First-principles data

PW91 predicts that monoclinic HfSiO<sub>4</sub> (P2<sub>1</sub>/c, monoclinic) has a CBM effective mass of 1.43 mₑ. rev-vdW-DF2 predicts that a free-standing 2D crystal of GeBiSbTe4 (bilayer, 180° twist, Te on top of Te) (remark: doubtful) has an electron work function of 5.33 eV. SCAN gives hexagonal close-packed Pt an average DOS within approximately ±0.4 eV of the Fermi level of 1.412 states/eV per atom. SevenNet-0 (machine-learned potential) gives monoclinic ZrHfLaRbO<sub>6</sub> (Cm, monoclinic) (1/1 superlattice) a maximum phonon frequency at Γ (simulation cell) of 732.8 cm^-1. PBEsol+D3(BJ) predicts that a sheet of InGaSe2 has a computed smallest direct gap of 1.652 eV. LDA+SOC gives Al4PAs2Sb (Amm2) a computed energy gap of 0.46 eV. revPBE+D3(BJ) gives an isolated sheet of GaS (gallium sulfide) (bilayer, 180° twist, S on top of Ga) a computed smallest direct gap of 2.306 eV. PET-MAD-S 1.6 (machine-learned potential) predicts that tetragonal MgZnO<sub>2</sub> (magnesium zinc oxide) (P-4m2, tetragonal) (4/4 superlattice) has a cell volume per atom of 11.8 Å³/atom.